Calculated properties

PBEsol+DMFT at 600 K with a fixed double counting, paramagnetic run on RhV8 [No. 139], double counting: fixed, bands: pbesol, kelvin: 600 finished: DMFT spectral gap in the paramagnetic state = 0.0 eV, DMFT mass renormalization = 1.27, DMFT-calculated electronic heat capacity coefficient per f.u. = 34.2 mJ/(mol K²), maximum persistent local magnetic moment along one axis in the paramagnetic state (DMFT) = 0.25 μB, largest single-axis instantaneous local moment from dynamical mean-field theory = 1.88 μB